a dielectric-dependent hybrid + SOC gives the La0.5Bi0.5AlO3/SrGeO3 heterojunction on SrGeO3(001) (remark: this method failed a lab check: barrier for electrons) a CBO (SrGeO3 relative to La0.5Bi0.5AlO3) of -2.084 eV.
a dielectric-dependent hybrid + SOC predicts that the β-Al1.25In0.5Ga0.25O3/β-Ga2O3 heterojunction on β-Al0.5In0.25Ga1.25O3(010) has a CBO (β-Ga2O3 relative to β-Al1.25In0.5Ga0.25O3) of -0.449 eV, a computed band gap E_g of β-Al1.25In0.5Ga0.25O3 of 5.577 eV and a computed band gap E_g of β-Ga2O3 of 4.993 eV.
HSE06 + SOC gives the Al0.5625Ga0.4375As0.125P0.875/Al0.4375Ga0.5625P heterojunction on GaP(001) a CBO (Al0.4375Ga0.5625P relative to Al0.5625Ga0.4375As0.125P0.875) of 0.080 eV, a VBO (Al0.5625Ga0.4375As0.125P0.875 relative to Al0.4375Ga0.5625P) of 0.045 eV, a computed band gap E_g of Al0.5625Ga0.4375As0.125P0.875 of 2.091 eV and a computed band gap E_g of Al0.4375Ga0.5625P of 2.216 eV.
HSE06 + SOC gives Cd0.5Mg0.5Te/Hg0.1875Cd0.8125Te on CdTe(001) a CBO (Hg0.1875Cd0.8125Te relative to Cd0.5Mg0.5Te) of -0.714 eV, a VBO (Cd0.5Mg0.5Te relative to Hg0.1875Cd0.8125Te) of -0.417 eV, a computed band gap E_g of Cd0.5Mg0.5Te of 2.049 eV and a computed band gap E_g of Hg0.1875Cd0.8125Te of 0.919 eV.